DFT results

Calculations on As incorporated on the Te sublattice (next to 2 Be and 2 Hg) in BeHgZn₂Te₄ [Pmm2] (1 in 16) with PBEsol yield an a of 4.230 angstrom, a length of lattice vector b of 4.221 angstrom, a cell length c of 12.28 angstrom, a mean dopant-site bond length (CN = 4) of 2.414 angstrom and a change in average atomic volume of -1.793 %.

With rVV10, we obtain for TeSe₅ [C2] a volume of 28 Å^3/atom.